DFT results

With RPBE//rev-vdW-DF2, we obtain for MoO₂Cl₂* → MoO₂Cl* + Cl* on Mo(110) precovered with 3.6 CH₃/nm² (surface cell area 1.12 nm²) an Ea from the adsorbed reactant of 0.62 eV.
With r2SCAN+rVV10//rev-vdW-DF2, we obtain for SiH₄* decomposition to SiH₃* and H* on the (111) face of iridium carrying 1.9 acetylacetonate groups per square nanometer (1.61 nm² cell, acac: acetylacetonate) (remark: the same calculation in rev-vdW-DF2 missed its lab check on clean surfaces' barriers; an adsorbed state may be short-lived; it may split as it lands; the path may rise further; only an estimate, as no saddle converged) an Ea from the adsorbed reactant of 0.20 eV.
Calculations on the dissociation of adsorbed Rh(cod)(Cp) into adsorbed Rh(cyclo[CH₂CH₂CHCHCH₂CHCHCH])(Cp) and adsorbed H on Rh(100) (cod: 1,5-cyclooctadiene) with rev-vdW-DF2 (remark: this method missed its lab check) yield an Ea from the adsorbed reactant of 1.06 eV and a saddle-point energy with respect to the gaseous reactant of -0.91 eV.
With optB88-vdW//rev-vdW-DF2, we obtain for the reaction CH3OH* → CH3* + OH* on Ru(0001) precovered with 1.3 dmpd per nm² (1.59 nm² cell, dmpd: 2,4-dimethylpentadienyl) (remark: the same calculation in rev-vdW-DF2 missed its lab check on clean surfaces' barriers; a structure isn't fully relaxed) an Ea from the adsorbed reactant of 1.44 eV, an ETS − E(separately adsorbed products) of 2.17 eV and a saddle-point energy with respect to the gaseous reactant of 0.79 eV.
With optB88-vdW//rev-vdW-DF2, we obtain for CH₃CH(CH₃)NH₂(ads) → CH₃CH(CH₃)NH(ads) + H(ads) on Al-terminated NiAl(100) (remark: the same calculation in rev-vdW-DF2 missed its lab check) an Ea from the adsorbed reactant of 0.77 eV and a saddle-point energy with respect to the gaseous reactant of -0.79 eV.